(100)-oriented TiO2/SnO2 superlattice in the rutile structure, 1 and 3 cation planes in turn, stress-free, space group P2, the ideal rutile cell's axes, single domain at 0 K and fixed strain
functional: r2SCAN+rVV10 with PBEsol's Born charges and ε∞
remark: this method missed its lab check; undoped rutile TiO2 comes out much too soft
permittivity between fields of ±1 MV/cm (normal to the layers): 15.1
polarization induced by 1 MV/cm (normal to the layers): 1.25 μC/cm²
energy density stored at 1 MV/cm (normal to the layers): 0.62 J/cm³

gas-phase dissociative ionization e⁻ + BMe2I → BMeI + CH3⁺ + 2 e⁻
functional: B2GP-PLYP-D3(BJ)//ωB97X-D3(BJ)
remark: not checked against measurements
thermochemical threshold energy at 0 K: 14.13 eV

hexagonal LiCu2Sn (space group #194), r²SCAN geometry
functional: GGA-PBEsol
mean Fermi velocity: 9.90 ×10⁵ m/s

gas-phase dissociative electron attachment e⁻ + InMe2(SH) → InMe2 + SH⁻
functional: ωB97M-V//ωB97X-D3(BJ)
remark: not checked against measurements
thermochemical threshold energy at 0 K: 1.16 eV

the gas-phase dissociative electron attachment e⁻ + Rh(CO)(CNMe) → Rh(CO) + CNMe⁻ (as loosely held pieces), CNMe: methyl isocyanide
functional: B2GP-PLYP-D3(BJ)//ωB97X-D3(BJ)
remark: not checked against measurements
thermochemical threshold energy at 0 K: 2.09 eV

gaseous MoCl2(PMe3)2, name: dichlorobis(trimethylphosphine)molybdenum
functional: ωB97M-V without VV10//ωB97X-D3(BJ)
remark: not checked against measurements; a ground state's spin is unsure
mean static electronic polarizability: 29.8 Å³

rhombohedral Pb2ZrTiO6 (space group #160), Al dopant on a Pb site (Al_Pb), Wyckoff 3a site with 9 O neighbours, mean distance 2.77 Å, chemical potentials set to the elemental phases
functional: r2SCAN with HSE06 band edges
remark: not checked against measurements
formation energy with Fermi level in mid gap: -2.28 eV
most stable charge with Fermi level in mid gap: 1 e

pristine ruthenium (0001) substrate, C atom (bonded to 2 H, N and C; one of 2 alike) of intact adsorbed trimethyl(pyrrolidino)silane, θ = 0.99 nm⁻²
functional: r2SCAN ΔSCF on r2SCAN+rVV10 geometries
remark: not checked against measurements
core-level C 1s binding-energy shift (relative to C bonded to 2 H, N and C in gaseous SiMe3(NC4H8), after adding the adsorbate-free surface's work function): -0.38 eV
initial-state part of the C 1s shift (relative to C bonded to 2 H, N and C in gaseous SiMe3(NC4H8), after adding the adsorbate-free surface's work function): 2.08 eV
final-state (screening) part of the C 1s shift (relative to C bonded to 2 H, N and C in gaseous SiMe3(NC4H8), after adding the adsorbate-free surface's work function): -2.46 eV

MgAl2O4 spinel (space group Fd-3m), Mo on Al's site
functional: G₀W₀@r2SCAN + r2SCAN relaxation energies
remark: less sure for a partly filled d or f shell; an unsure finite-size correction; the host's gap may be too narrow; not converged with the cell's size; not checked against measurements
transition level above valence band (+3/+2): 1.74 eV

ThCr2Si2-type YIr2Si2
functional: HSE
remark: not checked against measurements
ballistic conductance per area (across the (001) plane): 0.509 ×10¹⁵ S/m²
ballistic conductance per area (across the (100) plane): 0.365 ×10¹⁵ S/m²
ballistic conductance per area (across the (110) plane): 0.349 ×10¹⁵ S/m²
ballistic conductance per area (across the (101) plane): 0.393 ×10¹⁵ S/m²
ballistic conductance per area (across the (111) plane): 0.373 ×10¹⁵ S/m²
ballistic conductance per area (mean over all planes): 0.418 ×10¹⁵ S/m²

low-density a-InGaZnO4 (ρ = 5.24 g/cm³), O atom (neighbours Ga at 1.89 Å (which has 4 O), In at 2.03 Å (4 O), Zn at 2.09 Å (4 O); 2.01 Å from the defect) at an O vacancy (charge 0; the missing O was bonded to 1 In, 2 Ga and 1 Zn; nearest metals Zn at 1.7 Å, Ga at 1.8 Å, Ga at 1.9 Å, In at 2.5 Å and Zn at 3.7 Å), broadening = 1 eV, energy calibrated to expt. ZnO peak
functional: LAK with a full core hole on r2SCAN geometries
remark: such values missed their lab check; a learned potential made the glass
onset of the O K-edge absorption (where the cross-section reaches 0.25 Mb): 530.64 eV
centroid of the O K-edge absorption (over 528 to 548 eV): 538.47 eV
peak energy of the O K-edge absorption (1st of 3 peaks): 532.1 eV
peak energy of the O K-edge absorption (2nd of 3 peaks): 536.1 eV
peak energy of the O K-edge absorption (3rd of 3 peaks): 538.3 eV

gas-phase reaction Co(MeCp)(CO)2 + NH3 → Co(NH2)(CO)2 + MeCpH
functional: transition-state theory on r2SCAN-D4//PBE0-D3(BJ)
remark: not checked against measurements; the saddle lies below the separated products; a ground state's spin is unsure; the products need a change of spin; the barrier from the reactants' complex may be much higher
log10 of the rate per molecule in s⁻¹ under 100 Pa of the co-reactant (200 °C): -16.4
log10 of the rate per molecule in s⁻¹ under 100 Pa of the co-reactant (300 °C): -13.1
log10 of the rate per molecule in s⁻¹ under 100 Pa of the co-reactant (400 °C): -10.8

adsorbed C2H6 on clean NiAl(110), molecular adsorption, coverage 1.08 nm⁻²
functional: r2SCAN+rVV10
net Bader charge on the adsorbate: -0.04 e
work function change on adsorption: -0.11 eV

c-BN, N interstitial (N_i), charge +1, spin 1, about D2d symmetry, nucleus: B with 4 N at 1.56 to 1.59 Å, 3.85 Å from the atom with the most spin, mean of 4 alike
functional: r2SCAN on HSE06 geometries
quadrupole coupling eQVzz/h of ¹¹B: 0.37 MHz
net spin on the atom (in its Voronoi cell): 0.000 electrons

layered hexagonal Al0.67Sc0.33N (layers constrained to be planar) co-doped with 4.17% Ca on the cation sublattice and 4.17% O on the anion sublattice, stress-free, Al30Sc16Ca2N46O2 SQS supercell, one configuration
functional: r2SCAN+rVV10
effective coordination number of N: 4.5
mean bond length of N: 2.018 Å
effective coordination number of O: 3.9
mean bond length of O: 2.065 Å

Si(100)-(2×1), with one H on each dimer atom, etch step H2O2(g) → H2O (near the surface, with no covalent bond to it) + O (on the site's own Ge and its neighbour Si), with the surface's Ge-Si (the named bond) parted (the first reaction of H2O2 near the Ge-Si dimer bond of (*Si)2(*SiH)GeH; Ge in place of the reacting Si atom), 1.18 nm² cell
functional: transition-state theory on HSE06-D3(BJ)//r2SCAN+rVV10
remark: r2SCAN+rVV10 missed its lab check on barriers; another bond may react more easily
log10 of the rate of crossing the barrier in s⁻¹ (from the gas at 1 Torr, per free site, 25 °C): -12.7
log10 of the rate of crossing the barrier in s⁻¹ (from the gas at 1 Torr, per free site, 250 °C): -6.2
log10 of the rate of crossing the barrier in s⁻¹ (from the gas at 1 Torr, per free site, 600 °C): -2.5
log10 of the rate constant of crossing the barrier in s⁻¹ (from the adsorbed state, 25 °C): -5.7
log10 of the rate constant of crossing the barrier in s⁻¹ (from the adsorbed state, 250 °C): 1.8

second transition state in the aqueous cleavage of the Ge-O bond of GeF3-OGe(OH)3 (a cluster model of GeO2) by H2O2 (keeping its O-O bond), 3 further explicit waters, etchant at 1 mol/L, associative path; at this point: H transfer
functional: B3LYP-D4/C-PCM
Ge-O distance (bond to the leaving group): 1.764 Å
magnitude of the imaginary frequency: 332 cm-1

(210) surface of rock salt (Fm-3m) MgO, with water at a chemical potential of -1.0 eV from a free molecule's energy at 0 K, lowest termination found
functional: r2SCAN+rVV10
remark: this method missed its lab check
surface energy: 1.02 J/m²

tetragonal RhO2 (space group #136)
functional: rev-vdW-DF2
remark: open d shells are described poorly without a U
highest phonon frequency, without LO-TO splitting: 718 cm-1
zero-point energy: 0.078 eV/atom
vibrational entropy at 298 K per mole of formula units: 45.8 J/(mol K)

AlN(0001) with every outermost Al atom capped, 75% by NH2 and 25% by NH3, reaction N-H* + HfCp(NMe2)3 → N-Hf(NMe2)3* + CpH (HfCp(NMe2)3 = (cyclopentadienyl)tris(dimethylamido)hafnium), supercell area 1.00 nm², p_gas = 10 Pa
functional: transition-state theory on r2SCAN+rVV10
remark: this method missed its lab check on sticking probabilities; a lower path may exist; other bonds change too; the polar slab has an unscreened field; with estimated vibrations
log10 of the net rate per site in s⁻¹, ignoring competing reactions (150 °C): -33.4
log10 of the net rate per site in s⁻¹, ignoring competing reactions (250 °C): -27.8
log10 of the net rate per site in s⁻¹, ignoring competing reactions (350 °C): -24.0
log10 of the net rate per site in s⁻¹, ignoring competing reactions (450 °C): -21.3

gaseous IrOI⁺, doublet, cation of: iodooxoiridium
functional: r2SCAN-D4//ωB97X-D3(BJ)
remark: a ground state's spin is unsure
electronic energy of the quartet relative to the doublet: 0.10 eV

W substituting for Si at the (112)[1-10] symmetric tilt grain boundary in C11b MoSi2, substituting on the most compressed Si site, one solute atom per 0.82 nm²
functional: r²SCAN
remark: not checked against measurements
segregation energy from a substitutional site in bulk MoSi2 (negative if bound): -0.61 eV

single Cu adatom on Mo(110) with Ge in a quarter of its top layer
functional: r2SCAN+rVV10
remark: the added element's arrangement is assumed
distance to the nearest Ge atom (at the easiest hop's saddle): 2.36 Å
height above the clean surface's outermost atom (at the easiest hop's saddle): 1.75 Å
Bader charge (at the easiest hop's saddle): -0.13 e
magnitude of its Hirshfeld spin moment (at the easiest hop's saddle): 0.00 μB

adsorbed CH3CHC(O)CHCHCHC on Rh(111)
functional: rev-vdW-DF2
remark: this method missed its lab check
formation energy (against CH4(g), H2O(g) and H2(g)): 5.92 eV

Si3N4 on Si(001), Si atom (bonded to 4 N at 1.70 to 1.78 Å; 3.1 Å from the defect's centre; 1.6 Å into the amorphous Si3N4 from the interface) at interstitial H (charge +1; 1.5 Å into the amorphous Si3N4 from the interface) in a stack
functional: HSE06 ΔSCF
remark: atoms' shifts narrowly missed their lab check; one small model of the interface; the frozen core made Si's shifts 12% too large in test molecules
core-level Si 2p binding-energy shift (relative to the same atom without the defect): 0.41 eV

gas-phase ion-pair formation e⁻ + SiCpF → SiCp⁺ + F⁻ + e⁻
functional: CCSD(T)//ωB97X-D3(BJ)
remark: not checked against measurements
thermochemical threshold energy at 0 K: 7.92 eV

gaseous 1,4-C6H4F2, name: 1,4-difluorobenzene
functional: ωB97X-D3(BJ)
Hirshfeld charge on each F atom: -0.07 e
Hirshfeld charge on each C atom that bears no H: 0.05 e
Hirshfeld charge on each CH group: 0.01 e

Mg in place of one Co atom 2.1 Å below the Al/Co-terminated CoAl(110) surface
functional: r2SCAN+rVV10 on rescaled rev-vdW-DF2 geometries
remark: the same calculation in rev-vdW-DF2 missed its lab check on pure metals; the slab may have a lower magnetic state
substitution energy (Mg taken from solid Mg, Co returned to ferromagnetic solid Co): 1.64 eV
segregation energy (from the like site 4.1 Å deep, negative if this site is favored): -0.90 eV

reaction MoSCl2(g) + e⁻ → MoSCl⁺(g) + Cl(g) + 2e⁻
functional: CCSD(T)//ωB97X-D3(BJ)
remark: not checked against measurements; some of this molecule's thresholds have a large triples correction; spin-contaminated
thermochemical threshold energy at 0 K: 12.36 eV

gas-phase abstraction Co(tmeda)Cl2 + H → Co(CH3N(CH3)CH2CHN(CH3)CH3)Cl2 + H2, tmeda: tetramethylethylenediamine
functional: ωB97X-D3(BJ)
remark: spin-contaminated
activation entropy at 298 K and 1 bar (from separated reactants, triplet path): -86.3 J/(mol K)
zero-point contribution to the activation enthalpy (from separated reactants, triplet path): -4.6 kJ/mol

the gas-phase dissociative electron attachment e⁻ + Mo(EtCp)(CO)2(NO) → Mo(CO)2(NO)⁻ + EtCp
functional: ωB97M-V//ωB97X-D3(BJ)
remark: not checked against measurements
thermochemical threshold energy at 0 K: 3.56 eV

2H-MoSe2 (P63/mmc) with Nb on 12.5% of the Mo sites (2.0×10²¹ cm⁻³), bulk layered crystal, periodic array of neutral dopants, at the undoped r2SCAN+rVV10 lattice, no spin-orbit coupling
functional: TASK on r2SCAN+rVV10 geometries
remark: the same calculation in HSE06 missed its lab check
calculated change in the band gap on doping (between the host-like band edges): -0.106 eV